Computed values

α-cristobalite SiO2(101) surface with 4.9 single silanol groups per nm², band of the symmetric Ru-C stretch of C bonded to O and Ru (one mode per cell) at the reacting site before the step O-Ru(C5H5)(CO)2* + H2O → O-Ru(OH)(CO)2* + CpH (earlier: RuCpEt(CO)2 binds at O-H and loses Et as C2H6), simulation cell of 1.6 nm²; r2SCAN+rVV10 (remark: not checked against measurements; less sure, as it couples to atoms that were held); infrared intensity per cell for polarization perpendicular to the surface: 0.0 km/mol